Calculated properties

the gas-phase dissociative ionization e⁻ + Co(MeCp)(CO)2 → Co(MeCp)(CO) + CO⁺ + 2 e⁻ by r2SCAN-D4//ωB97X-D3(BJ) (remark: not checked against measurements; the double hybrid and the other functionals disagree) -> thermochemical threshold at 0 K 15.84 eV
initially unpassivated copper (111) surface with bromine adsorbed to an areal density of 13.7 atoms/nm², reaction Br(g) → Br(surface), 0.66 nm² supercell by RPBE//r2SCAN+rVV10 (remark: r2SCAN+rVV10 missed its lab check; a rebuilt layer, which a real surface needn't reach) -> mean ΔE_rxn from zero up to this coverage -1.92 eV
one Sn atom on a free-standing trigonal-prismatic (1H) MoSe2 monolayer missing one Se atom from its upper face by RPBE on r2SCAN+rVV10 geometries (remark: not checked against measurements; assumes that the spin changes freely) -> penetration barrier from above, relative to the landing site 5.62 eV, through-sheet diffusion barrier from below, starting at the landing site 3.54 eV
orthorhombic N2 O1 Si2 [Cmc2_1], Fe on the Si site (Fe_Si), charge 0, spin 2, about C1 symmetry, nucleus: Si with 1 O at 1.61 Å and 3 N at 1.72 to 1.73 Å, 3.01 Å from the atom with the most spin by hybrid DFT (HSE06) (remark: the isotropic part lacks core polarization) -> ²⁹Si principal hyperfine coupling constant (smallest in magnitude) -5.94 MHz, middle principal silicon-29 HFC value by magnitude -6.36 MHz, silicon-29 hyperfine interaction along the principal axis of strongest coupling -8.39 MHz
intermediate in the aqueous oxidation of the Si-Si bond of Si(OH)F2-SiH3 (a cluster model of silicon) by HO2⁻, 3 further explicit waters, etchant at 1 mol/L, multistep oxidation; at this point: adduct by ωB97M-V/SMD//B3LYP-D4 -> Si–Si(leaving group) Wiberg bond index 0.84, charge of the central Si in Knizia's intrinsic atomic orbital scheme 1.61 e, partial charge on the leaving silicon from intrinsic atomic orbital analysis 0.26 e
AbA CaC-stacked parallel heterobilayer of MoSe2 atop WSe2, sites bottom → top, anions uppercase, strained to one lattice, vertical D-field applied and quoted as D/ε_0, + = up, ions fixed by rev-vdW-DF2 (remark: not checked against measurements) -> energy relative to AbA BcB stacking under an applied field of 2 V/nm 0.05 meV per unit cell
cubic Rh [Fm-3m], suspended 0.96 nm diameter [110]-oriented nanowire, 14 atoms per period by DFT (r2SCAN) (remark: not checked against measurements; magnetic here, unlike the bulk, perhaps spuriously) -> E − E_bulk per atom at 0 K 0.921 eV atom⁻¹, excess energy per unit nominal surface area at 0 K 2.56 J m⁻²
C dangling bond (backed by three Si, a C adatom over a second-layer C) with added F near the interface of SiO2 on the polar faces of 4H-SiC, a-SiO2, 0.4 Å from interface 1 with the Si-terminated (0001) face of 4H-SiC by DFT (r2SCAN) (remark: one site in one model; shallow levels aren't counted; a lower structure may be missing) -> charge state of lowest formation energy for EF from Ev to Ec of 4H-SiC 0.00 e
WOCl4 adsorbed on clean Si(100)-(2×2), primitive cell, buckled dimers, coverage 0.85 per nm², reacted: split into WOCl2 (on Si) and 2 × Cl (on Si), 2 W-Cl bonds opened by ωB97M-V//r2SCAN+rVV10 (remark: the same calculation in r2SCAN+rVV10 missed its lab check; other products may be lower) -> reactive adsorption energy from the gas (negative if exothermic) -4.99 eV
Nb at the [001] Σ13 (510) symmetric tilt grain boundary in bcc Mo, segregation site: most open Mo, boundary area per solute atom = 0.76 nm² by DFT (r2SCAN) (remark: this method missed its lab check) -> dopant or impurity segregation energy, bulk Mo substitutional site as zero (negative if trapped) -0.44 eV
cubic Al3 Sc1 [Pm-3m], unsupported 1.02-nm-thick nanosheet with (100) faces, made, 5 atomic planes, Al termination on each side, ordered F adsorption on the top surface at 6 atoms nm⁻² by RPBE on rescaled r2SCAN geometries -> electronic density of states D(EF) per atom of the conducting material 0.548 states/(eV atom)
cubic Ni1 Si2 [Fm-3m], unsupported 1.24-nm-thick nanosheet with (111) faces, made, conduction along [10-1] at 300 K, partitioned by atomic-sphere projection weights, slab of 12 atomic layers cleaved to leave Si 0.78 Å above the underlying Ni plane on each face, ordered array of 8 O adatoms per nm² on the upper face by DFT (r2SCAN) -> relative contribution of atomic layer 12 from the top (silicon) to the ballistic conductance 7.7 %